Calculated properties

[rev-vdW-DF2] WTiMo2Te8 (space group P-6m2), W_Mo[0], 48-site supercell, all Δμ = 0 relative to the elemental phases (remark: doubtful: it includes the strain energy of another functional's geometry): energy of formation = 0.43 eV